Computed values

- ordered Sb₂AsTe₀.₅Se₁.₅ (Cm): vdW-DF2 density of states within about 0.4 eV of the Fermi level 0.119 states/eV per atom
- Ta2NbRu3GeSi2 (Amm2): DFT-HSE06 density of states within about 0.4 eV of the Fermi level 0.410 states/eV per atom
- Ti₅W₃C₄ (R3m): r²SCAN+D3(BJ)-ATM density of states within about 0.4 eV of the Fermi level 0.643 states/eV per atom
- ordered Fe₃Ga₀.₂Al₀.₈ (P4/mmm): optB88-vdW density of states within about 0.4 eV of the Fermi level 0.745 states/eV per atom, spin polarisation near the Fermi level -25.15 %, largest spin moment on one atom 2.319 μB
- Hf₃PdNiCuAl₃ (P6̄): rVV10 density of states within about 0.4 eV of the Fermi level 0.579 states/eV per atom
- Sc₂PBi (P6₃/mmc), Bi-site Sb, on 1 of 8 sublattice sites: r²SCAN+rVV10 density of states within about 0.4 eV of the Fermi level 0.414 states/eV per atom
- Sc₂Cu₃Ga (R3̄m), Ga-site Li, on 1 of 4 sublattice sites: DFT-PBEsol density of states within about 0.4 eV of the Fermi level 0.830 states/eV per atom
- CoPt3Ni2 (C2/m), neutral Pt-on-Ni antisite (site 3 of 3), 36-atom cell: DFT-r2SCAN (remark: doubtful: the cells may be in different spin or electronic states, so their differences needn't come from the stated change) density of states within about 0.4 eV of the Fermi level 0.917 states/eV per atom, spin polarisation near the Fermi level -55.75 %